DFT results

According to r2SCAN, the (110) surface of Sb3O4F (P2/c) has a surface energy γ of 0.21 J/m².
At the r2SCAN level, Heusler InNi2Sc(221) (no spin) shows a surface energy γ of 1.65 J/m².
At the r2SCAN level, the (21-30) surface of Fe2Zn (P-3m1) shows a surface energy γ of 2.02 J/m².
According to r2SCAN, B2 BeCo(210) has a surface energy γ of 2.57 J/m².
At the r²SCAN+rVV10 level, orthorhombic CdMg2Se3(100) (Cmc21) shows a surface energy γ of 0.53 J/m².
According to r²SCAN+rVV10, monoclinic SbN3Cl4(10-6) (P21/c) (remark: perhaps lowered by a distortion) has a surface energy γ of 0.11 J/m².
According to r2SCAN, monoclinic MoLuO4(11-1) (C2/c) has a surface energy γ of 1.18 J/m².
According to r2SCAN, tetragonal PbBe2SiP4(110) (I-4) has a surface energy γ of 0.90 J/m².
According to LDA, tetragonal Bi3In5(114) (I4/mcm) has a surface energy γ of 0.48 J/m².
At the r2SCAN level, orthorhombic Au2Ca3Ge3(010) (Cmcm) shows a surface energy γ of 0.77 J/m².
At the r2SCAN level, triclinic Cd2P2O7(001) (P-1) shows a surface energy γ of 0.48 J/m².
At the r2SCAN level, monoclinic Rh7Cr3(40-1) (C2/m) shows a surface energy γ of 2.59 J/m².
At the r2SCAN level, tetragonal CoFeMn6(301) (P4/mmm) shows a surface energy γ of 2.01 J/m².
According to r2SCAN, orthorhombic Sc5Ge4(100) (Pnma) has a surface energy γ of 1.37 J/m².
At the r2SCAN level, monoclinic ZnAg3Ba3(113) (C2/m) shows a surface energy γ of 0.47 J/m².
According to r2SCAN, cubic NiTi2(331) (Fd-3m) has a surface energy γ of 2.24 J/m².
At the r²SCAN+rVV10 level, monoclinic In4HgTe3(001) (C2/m) shows a surface energy γ of 0.32 J/m².
According to r2SCAN, the (130) surface of CaFe2O4 (Cmcm) has a surface energy γ of 0.83 J/m².
According to r²SCAN+rVV10, trigonal SnInS3(10-11) (P-31m) has a surface energy γ of 0.25 J/m².
At the r2SCAN level, tetragonal Ir4YCa2Ge4(100) (I-42m) shows a surface energy γ of 1.48 J/m².
According to r²SCAN+rVV10, tetragonal Sn4S5(211) (I4/m) has a surface energy γ of 0.30 J/m².
According to r²SCAN+rVV10, orthorhombic Ga3Sr2(010) (Cmcm) has a surface energy γ of 0.49 J/m².
At the r²SCAN+rVV10 level, tetragonal ordered Mg0.2Cd0.8Te(101) (I-4m2) shows a surface energy γ of 0.45 J/m².
According to r2SCAN, the (11-21) surface of CaCu5-type YCu5 (P6/mmm) has a surface energy γ of 1.53 J/m².